Compound; System; Functional; Remark; Surface reaction energy ΔE, each adsorbate in its own cell [eV]
Cl-transfer step from adsorbed MoOCl₂ to the Mo(111) surface, MoOCl₂* → MoOCl* + Cl*; -; r2SCAN+rVV10//rev-vdW-DF2; this method puts whole depositions too far uphill; -0.17
the reaction CH3C(CH2)C(CH3)CH3* → dmbd* + H* on Ru(10-11); dmbd: 2,3-dimethylbutadiene; RPBE//rev-vdW-DF2; not checked against measurements; -0.58